Calculated properties

According to LAK on r2SCAN geometries, an O atom (bonded to 1 In and 3 Zn; 3.99 Å from the defect) at interstitial H (charge -1; as a hydroxyl; nearest metals Zn at 2.4 Å, Zn at 2.4 Å, Zn at 2.5 Å, Zn at 2.8 Å and In at 2.9 Å) in amorphous oxide with a metal composition of In:Ga:Zn = 1:1:2 (remark: such values missed their lab check; a learned potential made the glass; it may ionize in a larger cell; metals trap two of the electrons, and in HSE06 such forms are almost never as stable as charge +1; includes a lasting rearrangement of the glass) has a quadrupole coupling C_Q of ¹⁷O of 2.91 MHz. According to r²SCAN, an O atom (neighbours Ga at 1.94 Å (which has 3 O), Zn at 1.95 Å (4 O), In at 2.04 Å (5 O); 2.61 Å from the defect) at an O vacancy with one H 2.1 Å away (charge -1; as H on metal; the missing O was bonded to 2 Ga and 1 Zn; the metals nearest to the vacant site are Ga at 1.4 Å, Ga at 1.4 Å, Zn at 1.9 Å, Ga at 3.8 Å and In at 3.8 Å) in low-density amorphous InGaZnO4 (5.24 g/cm³) (remark: such values missed their lab check; a learned potential made the glass; metals trap two of the electrons, and in HSE06 such forms are almost never as stable as charge +1) has a quadrupole coupling C_Q of ¹⁷O of 5.34 MHz and a field-gradient asymmetry η of 0.54. At the HSE06 on r2SCAN geometries level, an O atom (bonded to 2 In and 2 Zn; 2.62 Å from the defect) at interstitial H (charge +1; as a hydroxyl; nearest metals In at 2.6 Å, Ga at 2.6 Å, In at 2.7 Å, In at 3.1 Å and In at 3.2 Å) in amorphous oxide with a metal composition of In:Ga:Zn = 2:1:3 (remark: such values missed their lab check; a learned potential made the glass; includes a lasting rearrangement of the glass) shows a quadrupole coupling C_Q of ¹⁷O of 2.95 MHz. At the LAK on r2SCAN geometries level, an O atom (bonded to 3 Ga; 2.70 Å from the defect) at an O vacancy holding one H (charge -1; as H on metal; the missing O was bonded to 3 Ga; nearest metals Ga at 1.5 Å, Ga at 1.7 Å, Ga at 2.0 Å, Ga at 3.1 Å and Ga at 3.3 Å) in Ga2O3 (amorphous) (remark: such values missed their lab check; a learned potential made the glass; metals trap two of the electrons) shows a quadrupole coupling C_Q of ¹⁷O of 5.80 MHz. At the r²SCAN level, an O atom (bonded to 4 In; 2.85 Å from the defect) at interstitial H (charge -1; as a hydroxyl; nearest metals In at 2.4 Å, In at 2.5 Å, In at 2.7 Å, In at 2.9 Å and In at 2.9 Å) in In2O3 (amorphous) (remark: such values missed their lab check; a learned potential made the glass; it may ionize in a larger cell; metals trap two of the electrons, and in HSE06 such forms are almost never as stable as charge +1; includes a lasting rearrangement of the glass) shows a quadrupole coupling C_Q of ¹⁷O of 2.35 MHz and a field-gradient asymmetry η of 0.31. At the LAK on r2SCAN geometries level, an O atom (bonded to 1 In and 3 Ga; 3.08 Å from the defect) at interstitial H (charge +1; as a hydroxyl; nearest metals Zn at 2.5 Å, In at 2.7 Å, Zn at 2.7 Å, In at 2.8 Å and Ga at 3.1 Å) in amorphous oxide with a metal composition of In:Ga:Zn = 2:3:1 (remark: such values missed their lab check; a learned potential made the glass; includes a lasting rearrangement of the glass) shows a quadrupole coupling C_Q of ¹⁷O of -1.61 MHz. At the r²SCAN level, an O atom (bonded to 3 In; 2.67 Å from the defect) at interstitial H (charge +1; as a hydroxyl; nearest metals In at 2.6 Å, Ga at 2.6 Å, Ga at 2.7 Å, In at 2.9 Å and In at 2.9 Å) in amorphous InGaO_x (In/Ga = 3/1) (remark: such values missed their lab check; a learned potential made the glass) shows a quadrupole coupling C_Q of ¹⁷O of 1.67 MHz and a field-gradient asymmetry η of 0.89. At the HSE06 on r2SCAN geometries level, an O atom (bonded to 2 Ga and 2 Zn; 3.38 Å from the defect) at an O vacancy with one H 2.5 Å away (charge -1; as H on metal; the missing O was bonded to 1 Ga and 2 Zn; the metals nearest to the vacant site are Ga at 1.6 Å, Zn at 1.7 Å, Zn at 2.2 Å, Ga at 2.9 Å and Ga at 3.3 Å) in amorphous GaZnO_x (Ga/Zn = 1/1) (remark: such values missed their lab check; a learned potential made the glass; metals trap two of the electrons) shows a quadrupole coupling C_Q of ¹⁷O of -4.50 MHz. At the LAK on r2SCAN geometries level, an O atom (bonded to 2 In and 2 Ga; 3.95 Å from the defect) at interstitial H (charge +1; as a hydroxyl; nearest metals In at 2.4 Å, In at 2.4 Å, In at 2.7 Å, Ga at 2.7 Å and Ga at 2.9 Å) in amorphous In-Ga oxide (In:Ga = 2:1) (remark: such values missed their lab check; a learned potential made the glass) shows a quadrupole coupling C_Q of ¹⁷O of 2.92 MHz. At the HSE06 on r2SCAN geometries level, an O atom (of a hydroxyl; neighbours Zn at 2.04 Å (which has 4 O), In at 2.25 Å (6 O), In at 2.37 Å (6 O); H at 0.969 Å; 0.97 Å from the defect) at interstitial H (charge +1; as a hydroxyl; nearest metals Zn at 2.3 Å, Zn at 2.3 Å, In at 2.5 Å, In at 2.6 Å and In at 2.7 Å) in amorphous InZnO_x (In/Zn = 5/1) (remark: such values missed their lab check; a learned potential made the glass) shows a quadrupole coupling C_Q of ¹⁷O of -5.98 MHz and a field-gradient asymmetry η of 0.30. According to LAK on r2SCAN geometries, an O atom (bonded to 1 In and 2 Ga; 3.56 Å from the defect) at an O vacancy (charge 0; the missing O was bonded to 1 In and 2 Ga; nearest metals Ga at 1.2 Å, In at 2.2 Å, Ga at 2.6 Å, Ga at 2.8 Å and Ga at 3.5 Å) in amorphous In-Ga oxide (In:Ga = 1:2) (remark: such values missed their lab check; a learned potential made the glass; the sign means little, as η is near 1) has a quadrupole coupling C_Q of ¹⁷O of 2.15 MHz. At the HSE06 on r2SCAN geometries level, an O atom (bonded to 2 In and 2 Zn; 2.72 Å from the defect) at an O vacancy holding one H (charge -1; as H on metal; the missing O was bonded to 3 In and 1 Ga; nearest metals In at 2.0 Å, Ga at 2.1 Å, In at 2.2 Å, In at 2.2 Å and Zn at 3.3 Å) in amorphous oxide with a metal composition of In:Ga:Zn = 3:1:2 (remark: such values missed their lab check; a learned potential made the glass; it may ionize in a larger cell; metals trap two of the electrons, and in HSE06 such forms are almost never as stable as charge +1) shows a quadrupole coupling C_Q of ¹⁷O of 2.59 MHz.